According to DFT-PBE, the (100) facet of tetragonal BiGa in P4/nmm (11.7 Å film) has a surface energy of 0.4 J/m2.